Simulation summary

Formula	Symmetry	Case	Functional	Remark	Result
stannite-type Cu₂CdSnSe₄	-	Ru dopant on a Sn site, 1 of 4 replaced	SOGGA	-	calculated occupied-unoccupied gap 0.000 eV
In₂GaAlSb₄	P4̄m2	neutral Sb-site vacancy (next to 2 Ga and 2 In), supercell size: 32 atoms	PBEsol	-	calculated occupied-unoccupied gap 0.000 eV
W₂Mo₂S₅Te₃	P3m1	neutral Te-site vacancy (site 3 of 3), supercell size: 48 atoms	r2SCAN	-	calculated occupied-unoccupied gap 0.000 eV
MgCd₂SeTe₂	P1	Sb dopant on a Se site (next to 2 Cd and 2 Mg), 1 of 6 replaced	B3LYP	-	calculated occupied-unoccupied gap 0.876 eV; total magnetic moment per cell 1 μB; maximum atom-resolved spin moment 0.345 μB
rock-salt SnTe	-	vanadium dopant on a Sn site, 1 of 16 replaced	r2SCAN	-	calculated occupied-unoccupied gap 0.000 eV
K3ErV2O8	P-3m1	-	DD-RSH-CAM	-	calculated occupied-unoccupied gap 6.818 eV; maximum atom-resolved spin moment 2.951 μB
In3Ga2Sb5	Cm	-	LDA	-	calculated occupied-unoccupied gap 0.039 eV
Pd₅SnSe₂	-	Mn dopant on a Pd site (10-fold site) in a sheet, 1 of 20 replaced	r2SCAN	doubtful: the moment doesn't fit the electron count, so bands are partly filled on this k-mesh	calculated occupied-unoccupied gap 0.000 eV
AgHg₂GaS₄	I4̄2m	Cu dopant on an Ag site, 1 of 4 replaced	PBEsol	-	calculated occupied-unoccupied gap 0.018 eV; calculated largest spacing between adjacent energy levels near the Fermi level 0.204 eV
CuZn₂WO₆	P1	-	PBEsol	-	calculated occupied-unoccupied gap 0.355 eV
Pb₃CdSSe₃	P1	Ga dopant on a Cd site, 1 of 4 replaced	HSE06	-	calculated occupied-unoccupied gap 0.000 eV
PtSe4	-	Ir substituting for Pt in a sheet, 1 in 4	PBEsol	-	calculated occupied-unoccupied gap 0.000 eV